Simulation summary

hybrid DFT (HSE06) gives Ge incorporated on the P sublattice (site 4 of 4) in InGa$_{6}$P$_{7}$ (#1) (1 of 21 replaced) (remark: doubtful: it includes the strain energy of another functional's geometry) a substitution energy of 2.18 eV.
hybrid DFT (HSE06) gives a neutral Nb vacancy (site 1 of 2) in Hf2TaNb3C6 (P-3m1) (36-atom cell, from the pure elements) (remark: doubtful: it includes the strain energy of another functional's geometry) an energy of formation of 6.56 eV.
HISS gives the (001) surface of AuSn3Sb (P21/c) (12.0 Å film) (remark: doubtful: it includes the strain energy of another functional's geometry) an E$_{surf}$ of 0.37 J m⁻².
optB88-vdW predicts that neutral Nb on the Ta site (site 2 of 2) in Ta$_{2}$Nb$_{3}$VC$_{3}$ (#156) (36-atom supercell) has an average DOS within approximately ±0.4 eV of the Fermi level of 0.477 states/eV per atom.
DFT (LDA) predicts that the (001) surface of BaIr$_{2}$ (#212) (slab thickness = 8.4 Å) has a work function of 2.75 eV.
rVV10 predicts that a 2D sheet of ordered GaTe$_{0.375}$Se$_{0.625}$ (#8) (2 layers thick) (remark: doubtful) has an ionisation energy of 5.60 eV.
DFT (r2SCAN) predicts that the (101) surface of BaSr2Sc2O6 (I4/mmm) (12.0 Å film) has an E$_{surf}$ of 0.75 J m⁻².
DFT (PBEsol) gives ordered Ta$_{0.5}$Nb$_{1.5}$C (#31) a θ$_{D}$ from elastic constants of 514.4 K.
HISS gives the (110) surface of half-Heusler NaCdAs (slab thickness = 9.2 Å) a calculated E$_{g}$ of 1.05 eV.
HSE06+D3(BJ) gives Y incorporated on the In sublattice (site 1 of 2) in gamma-InSe (#160) (1 of 14 replaced) (remark: doubtful: it includes the strain energy of another functional's geometry) a substitution energy of -1.86 eV.
TM gives CaPtP (P-3m1) (remark: doubtful) an average DOS within approximately ±0.4 eV of the Fermi level of 0.512 states/eV per atom.
DFT (r2SCAN) predicts that a neutral N vacancy (site 6 of 6) in Zr4TiNbN6 (P3m1) (48-atom cell) has an avg. 1NN radial relaxation around the defect (+ outward, − inward) of 0.035 Å and a greatest distance moved by any host atom of 0.125 Å.
vdW-DF3-opt2 predicts that Rh$_{2}$Cd$_{5}$ (#55) has an average DOS within approximately ±0.4 eV of the Fermi level of 0.405 states/eV per atom.
SevenNet-0 (machine-learned potential) gives Re incorporated on the Si sublattice (4-fold site) in benitoite-type BaSi$_{4}$O$_{9}$ (1 of 8 replaced) a substitution energy of 6.17 eV.
DFT (LDA) predicts that the (100) surface of Tl$_{5}$BiTe$_{4}$ (#12) (slab thickness = 9.6 Å) has an ionisation energy of 4.06 eV.
HSEsol predicts that ordered Mg$_{0.5}$Hg$_{0.5}$S (#26) has a calculated E$_{g}$ of 2.10 eV.